r2SCAN predicts that Y3Ir2AuIn3 in P-62m has an ε_1 at 633 nm of 0.70 and an imaginary part of the dielectric function at 633 nm of 17.
r2SCAN gives In3Sn in Fm-3m an ε_1 at 633 nm of -48 and an imaginary part of the dielectric function at 633 nm of 22.
r2SCAN gives La2Pd2Ga in P4/mbm an ε_1 at 633 nm of -3.0 and an imaginary part of the dielectric function at 633 nm of 14.
r2SCAN gives HoNiAl4 in Cmcm an ε_1 at 633 nm of 0.83 and an imaginary part of the dielectric function at 633 nm of 24.
r2SCAN gives ScTiP in P4/nmm an ε_1 at 633 nm of 4.5 and an imaginary part of the dielectric function at 633 nm of 12.
r2SCAN gives Rh2CuSn4 in R-3m an ε_1 at 633 nm of -2.9 and an imaginary part of the dielectric function at 633 nm of 17.
r2SCAN predicts that AuSb2Se in Pmmm has an ε_1 at 633 nm of -14 and an imaginary part of the dielectric function at 633 nm of 28.
r2SCAN gives LaPtZnAl2 in P4/nmm an ε_1 at 633 nm of -5.4 and an imaginary part of the dielectric function at 633 nm of 15.
r2SCAN predicts that Ag2AuGa2 in C2/c has an ε_1 at 633 nm of -16 and an imaginary part of the dielectric function at 633 nm of 26.
r2SCAN predicts that SrPdAl4 in Cmcm has an ε_1 at 633 nm of -8.2 and an imaginary part of the dielectric function at 633 nm of 23.
r2SCAN gives Ca9In4N in I4/m an ε_1 at 633 nm of -5.2 and an imaginary part of the dielectric function at 633 nm of 8.8.
r2SCAN predicts that Sc6GaAs2 in P-62m has an ε_1 at 633 nm of 6.9 and an imaginary part of the dielectric function at 633 nm of 20.
r2SCAN gives CaV2Ir2 in I4/mmm an ε_1 at 633 nm of 5.5 and an imaginary part of the dielectric function at 633 nm of 18.
r2SCAN gives ScMgNiRu in F-43m an ε_1 at 633 nm of -6.7 and an imaginary part of the dielectric function at 633 nm of 14.
r2SCAN gives YScRuRh in F-43m an ε_1 at 633 nm of -4.0 and an imaginary part of the dielectric function at 633 nm of 10.
r2SCAN predicts that Sc5Re24 in I-43m has an ε_1 at 633 nm of 12 and an imaginary part of the dielectric function at 633 nm of 35.
r2SCAN gives Nb5IrPt4 in P4/mmm an ε_1 at 633 nm of -4.4 and an imaginary part of the dielectric function at 633 nm of 34.
r2SCAN predicts that CaAu4Al8Si in P4mm has an ε_1 at 633 nm of -0.16 and an imaginary part of the dielectric function at 633 nm of 5.9.
r2SCAN gives Ta4Pd2N in Fd-3m an ε_1 at 633 nm of 5.5 and an imaginary part of the dielectric function at 633 nm of 24.
r2SCAN predicts that Nb2Ni3Zn in Fmmm has an ε_1 at 633 nm of 4.1 and an imaginary part of the dielectric function at 633 nm of 28.
r2SCAN predicts that SrCu2Sn in R-3m has an ε_1 at 633 nm of -9.0 and an imaginary part of the dielectric function at 633 nm of 14.
r2SCAN predicts that Ni5Cu2Zn in I4/mmm has an ε_1 at 633 nm of -12 and an imaginary part of the dielectric function at 633 nm of 19.
r2SCAN gives Sc2Fe3Rh in P63/mmc an ε_1 at 633 nm of -5.2 and an imaginary part of the dielectric function at 633 nm of 19.
r2SCAN predicts that Fe5Ir3 in Cmmm has an ε_1 at 633 nm of 2.8 and an imaginary part of the dielectric function at 633 nm of 21.